Calculated properties

Formula	System	Theory	Remark	Reaction energy (from the separated reactants to the adsorbed products, with the surface annealed) [eV]
bare amorphous HfO2 surface	reaction HfCp(NMe2)3 → Hf(C5H5)(NMe2)2* + NMe2* (HfCp(NMe2)3 = (cyclopentadienyl)tris(dimethylamido)hafnium), surface cell area 1.19 nm²	r2SCAN+rVV10	not checked against measurements; one patch of a glass that a learned potential made	-4.14